Calculated properties

Al4SnGeTe2 in I-4 (+2.4% uniaxial strain along [110]) was studied in MACE-MPA-0 (machine-learned potential), where its volume equals 29 Å³/atom. Within rev-vdW-DF2, GaAlS3 in Cmc21 (-1.5% biaxial strain in the (010) plane) is found to have a volume of 19 Å³/atom. AlLa2LuO6 in Pm, no. 6 (under uniaxial strain of +1% in the [001] direction) was studied in PET-OMat-S (machine-learned potential), where its volume equals 17 Å³/atom. AgIn3Sb3 in I4mm, no. 107 (external pressure of 3 GPa) was studied in PET-MAD-S 1.6 (machine-learned potential) (remark: doubtful: it relaxed to a cell whose proportions differ from the given one's by over 8%), where its volume equals 24 Å³/atom. Al12IrRh3 in Imm2, no. 44 was studied in SevenNet-0 (machine-learned potential), where its volume equals 16 Å³/atom. CoCuFeNi in Pmm2, no. 25 (+1.5% biaxial strain parallel to (001)) was studied in EAM (force field), where its volume equals 12 Å³/atom. Ni3In in P63/mmc was studied in DFT-PBEsol, where its volume equals 13 Å³/atom. KBiSTe in P21/m was studied in DFT (LDA), where its volume equals 30 Å³/atom.